Computed values

Calculations on O3 adsorbed on Ru(0001) precovered with 1.3 cod per nm² (1.59 nm² cell, cod: 1,5-cyclooctadiene) with rev-vdW-DF2 (remark: includes a transfer of charge that depends on the cell, and is probably overstated; an adsorbed state may be short-lived; only a state on top of the layer, and a chemisorbed one may have been missed; it may split as it lands) yield a longest O-O bond length within the adsorbate of 1.34 Å.